Simulation summary

- ordered SnS1.25Se0.75 (space group Cm, #8), at 2 gigapascals: PBE+D3(BJ) maximum first-shell bond length around selenium 2.692 Å, relative volume variation -5.490 %
- PbTiTa2Se8 (space group Cm), +1.6% biaxial strain in the (001) plane: DFT-PBEsol maximum first-shell bond length around selenium 2.684 Å, ε⊥ (normal to the (001) plane) -1.281 %
- Pd3Rb2Se4 (space group Fddd, #70), (001)-plane biaxial strain: -1.5%: DFT-PBEsol maximum first-shell bond length around selenium 2.457 Å, ε⊥ (normal to the (001) plane) 1.489 %
- monoclinic Cr3Se4, [010] axis strained uniaxially by -1%: DFT-PBE maximum first-shell bond length around selenium 2.648 Å, mean lateral strain ε_lat 0.283 %
- Cd3MgS2Se2 (space group Amm2, #38): DFT-PBEsol maximum first-shell bond length around selenium 2.617 Å
- Hg3Zn5Se8 (space group Pm), +1% biaxial strain in the (001) plane: DFT-PBE maximum first-shell bond length around selenium 2.698 Å, ε⊥ (normal to the (001) plane) -0.694 %
- AuCsSe (space group Cmcm, #63): DFT-PBE maximum first-shell bond length around selenium 2.453 Å
- ordered In0.75Ga0.25Se (space group Pm, #6), [100] axis strained uniaxially by -1.2%: PBE+D3(BJ) maximum first-shell bond length around selenium 2.671 Å, mean lateral strain ε_lat 0.327 %
- SnGeS3Se (space group Ima2), +1.5% biaxial strain in the (001) plane: DFT-r2SCAN maximum first-shell bond length around selenium 2.682 Å, ε⊥ (normal to the (001) plane) -0.625 %
- NaCuHfSe3 (space group Pnma): DFT-PBEsol maximum first-shell bond length around selenium 2.977 Å
- PtPdSe4 (space group P21/c), +0.5% biaxial strain in the (001) plane: rev-vdW-DF2 maximum first-shell bond length around selenium 2.477 Å, ε⊥ (normal to the (001) plane) -0.195 %
- kieserite-type MgH2SeO5 (space group C2/c), -1.5% uniaxial strain along [010]: DFT-PBE maximum first-shell bond length around selenium 1.683 Å, mean lateral strain ε_lat 0.457 %
- ordered In2S2.5Se0.5 (space group C2, #5), (010)-plane biaxial strain: +1.6%: DFT-PBE maximum first-shell bond length around selenium 2.784 Å, ε⊥ (normal to the (010) plane) -1.577 %
- α-Bi2O5Se, [001] axis strained uniaxially by +1.5%: PBE+D3(BJ) maximum first-shell bond length around selenium 1.755 Å, mean lateral strain ε_lat -0.451 %
- S2Se2SnZr (space group Pm, #6), (100)-plane biaxial strain: +2.4%: PBE+D3(BJ) maximum first-shell bond length around selenium 2.807 Å, ε⊥ (normal to the (100) plane) -3.367 %
- SnHgSeTe (space group Pmm2), +1.5% uniaxial strain along [010]: DFT-r2SCAN maximum first-shell bond length around selenium 2.928 Å, mean lateral strain ε_lat -0.573 %
- ordered WS1.5Se0.5 (space group Cm, #8), [010] axis strained uniaxially by -0.5%: PBE+D3(BJ) maximum first-shell bond length around selenium 2.539 Å, mean lateral strain ε_lat 0.103 %
- Mo4SSe3Te4 (space group Pm, #6), [010] axis strained uniaxially by -2.4%: r²SCAN+rVV10 maximum first-shell bond length around selenium 2.569 Å, mean lateral strain ε_lat 0.479 %
- CdMg3S2Se2 (space group Cmm2, #35): DFT-PBEsol maximum first-shell bond length around selenium 2.617 Å
- ordered W0.75Mo0.25Se2 (space group Imm2, #44), (001)-plane biaxial strain: -1%: PBE+D3(BJ) maximum first-shell bond length around selenium 2.538 Å, ε⊥ (normal to the (001) plane) 0.267 %
- Ge7Se6Te (space group C2/m, #12): DFT-r2SCAN (remark: doubtful) maximum first-shell bond length around selenium 2.950 Å
- SnSe, sheet: DFT-PBE (remark: doubtful) maximum first-shell bond length around selenium 3.257 Å
- MoNb2Se8W (space group Pmm2, #25), (010)-plane biaxial strain: -1%: r²SCAN+D3(BJ) maximum first-shell bond length around selenium 2.593 Å
- MoSe2Te2W (space group Pm, #6), [100] axis strained uniaxially by -1%: rev-vdW-DF2 maximum first-shell bond length around selenium 2.656 Å, mean lateral strain ε_lat 0.333 %